Crystal & Method & Remark & Result \\
\hline
film of Cmcm V$_{2}$B$_{3}$(010) on Pm$\bar{3}$m LaZn(110) & r2SCAN+rVV10 & - & work of separation W$_{sep}$ 3.22 J m-2; minimum distance across the interface d$_{min}$ 2.30 Å; contact potential difference 1.10 eV \\
P4/nmm PrOCl(001)/F$\bar{4}$3m InP(100) & r2SCAN+rVV10 with HSE06 band edges & 4f levels left out & valence band offset E$_{v}$(PrOCl) − E$_{v}$(InP) -2.61 eV; conduction band offset E$_{c}$(PrOCl) − E$_{c}$(InP) 1.90 eV \\